DFT results

When an O atom (bonded to 1 In, 1 Ga and 2 Zn; 3.73 Å from the defect) at interstitial H (charge -1; as a hydroxyl; nearest metals Zn at 2.3 Å, Zn at 2.5 Å, In at 2.6 Å, In at 2.6 Å and Ga at 3.0 Å) in a-InGaZnO4 model prepared by cooling at 3 K/ps is calculated with r2SCAN (remark: such values missed their lab check; a learned potential made the glass; it may ionize in a larger cell; metals trap two of the electrons, and in HSE06 such forms are almost never as stable as charge +1), the quadrupole coupling C_Q of ¹⁷O is -3.60 MHz and the field-gradient asymmetry η is 0.70.